{"formula": "Zr4ZnGa (1 0 1)", "sg": "P4/mcc", "case": "4.1 Å film", "xc": "r2SCAN", "work function [eV]": 3.72}
{"formula": "half-Heusler ZrIrAs (1 1 0)", "case": "12.9 Å film", "xc": "PBEsol", "surface energy [J/m2]": 1.89}